Simulation summary

Calculations on CaSnSeS [Pmm2] with r²SCAN with spin–orbit coupling (remark: The undoped crystal's own electrons and holes change the coefficient by 10 μV/K or more up to 10¹⁸ per cm³ at 300 K, up to 10¹⁹ at 600 K and up to 10¹⁹ at 900 K, and the second set's often at heavier doping and lower temperature too. Those values hang on the gap, and on giving electrons and holes the same relaxation time. r2SCAN usually makes a gap too narrow. HSE06 gives these bands a gap of 0.13 eV) yield an intrinsic thermopower at 300 K of 19 μV K⁻¹, an intrinsic thermopower at 600 K of 38 μV K⁻¹ and an intrinsic thermopower at 900 K of 36 μV K⁻¹.